First-principles data

According to PBEsol, the (11-20) surface of GaBN2 (space group P3m1) (4.3 Å film) has a theoretical smallest direct gap of 1.557 eV.
At the r2SCAN level, C$_{3}$Ge$_{2}$Pb (space group P3m1) shows a density of states within about 0.4 eV of the Fermi level of 0.151 states/eV per atom.